monoclinic GaGeF$_{7}$ in C2, non-spin-polarized
functional: r2SCAN+U+rVV10
density: 4.64 g/cm³

orthorhombic BiAlSe$_{2}$F$_{4}$ in Cmme
functional: r2SCAN+rVV10
density: 5.88 g/cm³
energy above competing phases: 172 meV/atom
cohesive energy: 4.22 eV/atom
states at Fermi level: 0.10 per eV per atom